DFT results

optB86b-vdW predicts that C₂H₈N₄O₃ (space group No. 14) (at a pressure of 1 GPa) (remark: doubtful) has a mh* (harmonic average over directions) of 3.465 m₀.
N12 gives Ag12CuIn3 (space group P4/mmm) (+2.4% uniaxial strain along [110]) a DOS near EF (about ±0.4 eV) of 0.291 states/eV per atom.
r²SCAN gives ZrTa3Pt2Ge4 (space group P1) (P1 order with 50% unlike pairs) (remark: doubtful: the cell's symmetry or starting geometry may have kept it from a lower structure) a formation enthalpy of -0.43 eV/atom.
SevenNet-0+D3(BJ) (machine-learned potential) gives GaAl₂Te₃ (gallium aluminum telluride) (space group No. 12) a bulk modulus K of 18 GPa.
HSE06 gives Cd₂SeTe (space group No. 115) (+3% strain applied along the [100] axis) a calculated minimum direct energy gap of 0.994 eV.
GGA-PBEsol gives NbTa4PtAl2 (space group Pm) an average volume per atom of 16.6 Å3/atom.
GGA-PBEsol predicts that Hf₂VCr₂N₅ (hafnium vanadium chromium nitride) (space group No. 160) (remark: doubtful) has a formation enthalpy of -1.23 eV/atom.
PET-OMAD-S (machine-learned potential) gives AgYSTe (space group No. 166) (remark: doubtful: it includes the strain energy of another functional's geometry) a formation enthalpy of -1.19 eV/atom.
r2SCAN+D3(BJ) predicts that boron tribromide (space group No. 176) (at a pressure of 8 GPa) has a VRH shear modulus G of 24.16 GPa, a Hill Young's modulus EH of 62.37 GPa, a C11 of 100.0 GPa, a C12 of 31.11 GPa and a C13 of 27.85 GPa.
MACE-MPA-0 (machine-learned potential) predicts that GaIn₃P₂As₂ (space group No. 38) has a formation enthalpy of -0.25 eV/atom.
r²SCAN predicts that Sr4Zn8SnGeSi6 (space group I-42m) (at 2.5 GPa) has a dilatation ΔV/V of -3.399 %.
r²SCAN predicts that Ta₂GaGe (tantalum gallium germanide) (space group No. 194) has a formation enthalpy of 0.05 eV/atom.
rMS-RPBEl gives SnTa₄C₂Se (space group No. 187) an average volume per atom of 15.1 Å3/atom.
HSE06+D3(BJ) predicts that Zr₃Se₅Te (space group No. 146) (-4.5% (0001) biaxial strain, out-of-plane dimension fixed) has a calculated E_gap of 0.00 eV.
PET-OMat-S (machine-learned potential) predicts that ZrPdAuPb (space group F-43m) has a minimum optical phonon frequency ω_min at the Γ point (imaginary modes negative) of 78.24 cm-1.
rev-vdW-DF2 predicts that Al₃Ga₅Te₃Se₅ (space group No. 156) (at a pressure of 0.5 GPa) (remark: doubtful) has an electron band mass of 0.12 m₀.
MACE-MPA-0 (machine-learned potential) gives La₅SbBi₄ (space group No. 87) a VRH shear modulus G of 30.98 GPa, a Hill Young's modulus EH of 76.63 GPa, a C11 of 104.6 GPa, a C12 of 25.46 GPa, a C13 of 15.55 GPa and a C33 of 114.6 GPa.
GGA-PBEsol gives sodium hexafluorostannate (space group No. 162) a minimum optical phonon frequency ω_min at the Γ point (imaginary modes negative) of 63.24 cm-1, an ε∞ (isotropic average) of 2.023, an isotropically averaged refractive index n(λ → ∞) of 1.422 and a birefringence n∥ − n⊥ relative to the optic axis of 0.004.
r²SCAN predicts that the Mg-Sc-Pd compound Mg₂ScPd₉ (space group No. 166) (constrained to the Mg₂ScNi₉ lattice) has a DOS near EF (about ±0.4 eV) of 0.466 states/eV per atom.
r²SCAN predicts that the Au-In-Sn compound Au₈In₃Sn (space group No. 160) has a formation enthalpy of -0.03 eV/atom.
r²SCAN gives Sr₂TeSe₂ (space group No. 139) (at a pressure of 4 GPa) an average volume per atom of 28.4 Å3/atom.
vdW-DF2 gives Sn₅Se₄Te (space group No. 71) an average volume per atom of 32.9 Å3/atom.
PBEsol+SOC predicts that cupric oxide (space group No. 131) has a DOS near EF (about ±0.2 eV) of 0.551 states/eV per atom and an average vF of 3.006 10⁵ m/s.
r²SCAN predicts that RbNa₅As₂ (rubidium sodium arsenide) (space group No. 71) (under biaxial strain of +0.5% in the (010) plane) has a total energy per atom referenced to zero strain of 0.120 meV/atom and an average in-plane stress (tensile positive) of 0.184 GPa.